Calculated properties

Task: estimate the DFT (PBEsol) result for a neutral O vacancy (3-fold site) in Sc6IrO12 [R-3] (38-atom cell, from the pure elements).
Answer: formation energy 2.75 eV

Q: What does r²SCAN+D3(BJ) give for the neutral point defect Te_Hf in ordered Hf0.5Ti0.5Se1.5Te0.5 [P21/m] (24-atom supercell, referenced to the pure elements)?
A: The formation energy is 4.67 eV.

Q: What does DFT (PBEsol) give for the neutral point defect Pd_Pt in AuPdPtMg [Pmmm] (32-atom supercell, referenced to the pure elements)?
A: The formation energy is -0.02 eV.

Task: estimate the PET-OMat-S (machine-learned potential) result for the neutral point defect Va_Pd in PdCoSi [P4/nmm] (24-atom supercell, referenced to the pure elements).
Answer: formation energy 2.03 eV

Task: estimate the r²SCAN+D3(BJ)+SOC result for the neutral point defect In_La in InLaPo2 [Amm2] (24-atom supercell, referenced to the pure elements) (remark: doubtful: it includes the strain energy of another functional's geometry).
Answer: formation energy 3.77 eV

Task: estimate the r²SCAN+D3(BJ)-ATM+SOC result for the neutral point defect Cd_Te (site 3 of 5) in ordered Cd0.4Zn0.6Te [R3m] (40-atom supercell, referenced to the pure elements) (remark: doubtful: it includes the strain energy of another functional's geometry).
Answer: formation energy 3.27 eV

Task: estimate the r²SCAN+rVV10 result for the neutral point defect Ta_Cr in CrMo2TaN2 [P4mm] (24-atom supercell, referenced to the pure elements).
Answer: formation energy -1.45 eV

Q: What does DFT-LDA give for a neutral O vacancy (3-fold site) in KH3O2 [P21/c] (24-atom cell, from the pure elements) (remark: doubtful: it includes the strain energy of another functional's geometry)?
A: The formation energy is 4.33 eV.

Q: What does r2SCAN meta-GGA give for a neutral Cd-on-Hg antisite (site 2 of 4) in CdHg4S2Se3 [Imm2] (30-atom cell, from the pure elements)?
A: The formation energy is -1.16 eV.

Task: estimate the r²SCAN+rVV10 result for a neutral Se vacancy (site 2 of 2) in Mo4SSe2Te5 [P3m1] (36-atom cell, from the pure elements).
Answer: formation energy 3.58 eV

Q: What does HSE06 hybrid DFT give for a neutral S vacancy (site 3 of 4) in SrAs2S4 [P1] (35-atom cell, from the pure elements) (remark: doubtful: it includes the strain energy of another functional's geometry)?
A: The formation energy is 0.53 eV.

Task: estimate the HSE06 hybrid DFT result for the neutral point defect Rh_Zn (next to 12 Zn) in Zn7Rh [Fm-3m] (Rh-rich environment, 32 atoms per supercell) (remark: doubtful: it includes the strain energy of another functional's geometry).
Answer: formation energy -1.84 eV

Q: What does PET-OMat-S (machine-learned potential) give for the neutral point defect Va_As (site 3 of 5) in ordered In0.125Al0.875P0.375As0.625 [Cm] (48-atom supercell, referenced to the pure elements)?
A: The formation energy is 3.75 eV.

Task: estimate the HSE06 hybrid DFT result for the neutral point defect Ti_Zn in ZnTiZr4 [Cmmm] (36-atom supercell, referenced to the pure elements) (remark: doubtful: it includes the strain energy of another functional's geometry).
Answer: formation energy 0.46 eV

Task: estimate the HSE06 hybrid DFT result for the neutral point defect Va_Ta in TaInO4 [Cmmm] (24-atom supercell, referenced to the pure elements) (remark: doubtful: it includes the strain energy of another functional's geometry).
Answer: formation energy 19.27 eV

Q: What does r2SCAN meta-GGA give for the neutral point defect Co_Ir in CoIrSc2 [Fm-3m] (32-atom supercell, referenced to the pure elements)?
A: The formation energy is 1.87 eV.

Q: What does r²SCAN+D3(BJ)-ATM give for a neutral Ag vacancy in KAgCl3 [C2/c] (30-atom cell, from the pure elements) (remark: doubtful: it includes the strain energy of another functional's geometry)?
A: The formation energy is 2.55 eV.

Q: What does r2SCAN meta-GGA give for the neutral point defect Va_Ti (site 3 of 3) in AlTaTi6C4 [P-6m2] (48-atom supercell, referenced to the pure elements)?
A: The formation energy is 7.78 eV.

Q: What does r2SCAN meta-GGA give for a neutral Zn-on-Co antisite (site 2 of 3) in Y4Co3Zn [Pmm2] (32-atom cell, from the pure elements)?
A: The formation energy is -0.61 eV.

Task: estimate the PET-OMat-S (machine-learned potential) result for the neutral point defect Va_Mo in PtIrMo6 [Pm-3] (32-atom supercell, referenced to the pure elements).
Answer: formation energy 2.23 eV

Q: What does HSE06 hybrid DFT give for the neutral point defect Va_Se in ZnCu2SiSe2Te2 [Fmm2] (32-atom supercell, referenced to the pure elements) (remark: doubtful: it includes the strain energy of another functional's geometry)?
A: The formation energy is 3.06 eV.

Q: What does HSE06 hybrid DFT give for the neutral point defect Va_In (site 3 of 3) in ordered In0.375Ga0.125Al0.5Sb [Pm] (32-atom supercell, referenced to the pure elements) (remark: doubtful: it includes the strain energy of another functional's geometry)?
A: The formation energy is 3.09 eV.

Q: What does PET-MAD-S 1.6 (machine-learned potential) give for a neutral Ge interstitial in La2ScGe2 [P4/mbm] (30-atom cell, from the pure elements)?
A: The formation energy is -0.67 eV.

Q: What does N12 give for a neutral H interstitial in Zn3Sn2O7 [Cmc21] (48-atom cell, from the pure elements) (remark: doubtful: it includes the strain energy of another functional's geometry)?
A: The formation energy is 0.51 eV.

Task: estimate the optB88-vdW result for the neutral point defect Ca_Ga (site 2 of 3) in Ga4ZnCu3Ca2 [P-4m2] (30-atom supercell, referenced to the pure elements) (remark: doubtful: it includes the strain energy of another functional's geometry).
Answer: formation energy 1.03 eV

Task: estimate the r2SCAN meta-GGA result for the neutral point defect Ga_Al (site 2 of 2) in ordered In0.25Ga0.25Al0.5Sb [Amm2] (32-atom supercell, referenced to the pure elements).
Answer: formation energy 0.10 eV

Q: What does r2SCAN meta-GGA give for a neutral In vacancy (next to 4 P) in In2Ga4P5Sb [Cm] (36-atom cell, from the pure elements) (remark: doubtful: it includes the strain energy of another functional's geometry)?
A: The formation energy is 4.02 eV.

Task: estimate the DFT (PBEsol) result for a neutral Sc vacancy (13-fold site) in Sc8AgGa2 [C2/m] (33-atom cell, from the pure elements) (remark: doubtful: a label or description may not fit the structure that was computed).
Answer: formation energy 0.84 eV

Task: estimate the MACE-MPA-0 (machine-learned potential) result for a neutral Se vacancy (next to 1 Mo and 2 V) in WMo2VSe8 [Pmm2] (24-atom cell, from the pure elements) (remark: doubtful: it includes the strain energy of another functional's geometry).
Answer: formation energy 2.08 eV

Task: estimate the PBEsol+D3 result for a neutral Bi vacancy in Sr2AlBiO6 [P21/c] (40-atom cell, from the pure elements) (remark: doubtful: it includes the strain energy of another functional's geometry).
Answer: formation energy 8.66 eV

Q: What does DFT (PBEsol) give for the neutral point defect Ga_Fe in GaPt2Fe [I4/mmm] (32-atom supercell, referenced to the pure elements)?
A: The formation energy is -0.57 eV.

Task: estimate the DFT-LDA result for the neutral point defect Cd_Ge in CdAg2GeTe4 [I-4] (32-atom supercell, referenced to the pure elements) (remark: doubtful: it includes the strain energy of another functional's geometry).
Answer: formation energy -0.03 eV